Computed values

Calculations on a near-interface O_i at the GaN(0001)/Al2O3 interface (0.2 Å into the amorphous Al2O3 from interface 2, the N face, (000-1), of GaN against Al2O3, bonded to 3 Al at charge 0, bonded to 4 Al at charge -2) with DFT-HSE06 (remark: one site in one model; the defect moves or rebonds away from this site) yield a net spin moment of the cell at charge 0 of 0.00 Bohr magnetons, a shortest bond length of the O atom, to Al, charge state 0 of 1.762 Å and a Q(O) from IAO analysis, charge state 0 of -0.89 e.
Calculations on Sc migration by the vacancy mechanism in HfB2 (P6/mmm) (on Hf's site, paired with a vacancy of Hf) with optB86b-vdW on r²SCAN geometries (remark: not checked against measurements; may not be converged with the cell's size) yield a vacancy–solute binding energy, positive for attraction of -0.19 eV.
Calculations on the band of the O-H stretch of hydrogen-bonded OH bonded to Si (one mode per cell) at the reacting site after the step O-H* + Ir(EtCp)(cod) → O-Ir(cod)* + EtCpH (cod = 1,5-cyclooctadiene) on (101) surface of α-cristobalite SiO2 with 4.9 Q³ silanols/nm² (1.6 nm² surface cell) with rev-vdW-DF2 (remark: such values missed their lab check in r2SCAN+rVV10; the product may have lower forms) yield a ν̃_harm of 3355 cm-1.
With r²SCAN+rVV10 on r²SCAN geometries, we obtain for an extra W atom in amorphous SiO2 of ordinary density, built by bond switching (charge 0, mean over cells' lowest sites) (remark: not checked against measurements; the glass is a bond-switching model) a solution energy with respect to elemental bulk W of 5.75 eV and an incorporation energy relative to an isolated W atom of -2.60 eV.
Calculations on chd adsorbed on Rh(111) precovered with 6.0 Cl per nm² (1.01 nm² cell, chd: 1,3-cyclohexadiene) with rev-vdW-DF2 (remark: this method missed its lab check on clean surfaces) yield an energy of adsorption (negative = exothermic) of -1.20 eV and a weakening of adsorption relative to the clean surface (positive if weaker) of 1.20 eV.
Calculations on the gas-phase ion-pair formation e⁻ + ScCl2(OtBu) → ScCl2⁻ + OtBu⁺ (rearranged) + e⁻ with CCSD(T)//ωB97X-D3(BJ) (remark: not checked against measurements; spin-contaminated) yield a 0 K thermochemical limit for the reaction of 9.86 eV.
Calculations on the Pt interstitial (Pt(i)) in ScAl7N8 (Cm) (ordered alloy) with G₀W₀@r²SCAN + r²SCAN relaxation energies (remark: a lower state may be missing; not converged with the cell's size; spin-orbit coupling matters here, and is left out; less sure for a partly filled d or f shell; the host's gap may be too narrow; not checked against measurements) yield a (+1/0) charge transition level above the VBM of 1.44 eV and a (0/−2) charge transition level above the VBM of 5.35 eV.
With DFT-r2SCAN, we obtain for an In atom (bonded to 5 O; 2.58 Å from the defect) at an O vacancy (charge +2; the missing O was bonded to 3 In; nearest metals In at 2.5 Å, In at 2.6 Å, In at 3.0 Å, Zn at 3.2 Å and Zn at 3.4 Å) in amorphous In-Ga-Zn oxide (In:Ga:Zn = 3:1:2) (remark: such values missed their lab check, which had only other elements; a learned potential made the glass) a C_Q (e²qQ/h) of ¹¹⁵In of -190 MHz and a quadrupole asymmetry parameter η of 0.51.
With rev-vdW-DF2, we obtain for the band of the N-H stretch of hydrogen-bonded NH2 bonded to Hf and Si (one mode per cell) at the reacting site after the step N-H* + Hf(NMe2)4 → N-Hf(NMe2)3* + HNMe2 on β-Si3N4(10-10) with NH2 and NH coverages of 4.5 and 4.5 nm⁻² (1.3 nm² surface cell) (remark: such values missed their lab check in r2SCAN+rVV10; the product may have lower forms) a ν̃_harm of 3042 cm-1.
Calculations on a lattice C atom given an initial recoil energy in SiC (P6_3mc) (4H, one of the inequivalent sites, 4 bonds to Si, 192-atom cell, T = 0 K, recoil ~3° off [0001], 68° off the vector to a bonded neighbor, impact parameter b = 0.2 Å for Si lying 3.1 Å ahead, E_PKA = 97.2 eV, single run) with DFT-r2SCAN (remark: not checked against measurements) yield a maximum potential energy along the trajectory relative to the perfect crystal of 74.59 eV.
Calculations on Au incorporated on the Ga sublattice (Au(Ga)) in wurtzite GaN (charge +1, spin 3/2, about C3v symmetry, nucleus: N with 4 Ga at 1.94 to 1.95 Å, 4.92 Å from the atom with the most spin, mean of 3 alike) with DFT-HSE06 yield a net p-electron spin within the atom's projector augmented-wave sphere of 0.018 electrons.
With r²SCAN molecular dynamics, we obtain for the recoil ejection of SiF from the surface of (111)-oriented Si slab terminated with one Cl per top atom and then given 0.9 F-for-Cl substitutions per nm² (single trajectory, recoil energy 7.732 eV, whole SiF group kicked along the outward surface normal, 3 Si–Si bonds to the surface, group's Si atom 2.07 Å below the topmost atom, 1.15 nm² cell, 0 K) an instantaneous restoring force experienced by the SiF moiety at time 9.38 fs of 3.34 eV/Å, an instantaneous restoring force experienced by the SiF moiety at time 19.89 fs of 4.55 eV/Å, an instantaneous restoring force experienced by the SiF moiety at time 33.26 fs of 2.84 eV/Å, an instantaneous restoring force experienced by the SiF moiety at time 49.62 fs of 0.68 eV/Å, an instantaneous restoring force experienced by the SiF moiety at time 67.88 fs of 0.77 eV/Å and an instantaneous restoring force experienced by the SiF moiety at time 90.71 fs of 0.58 eV/Å.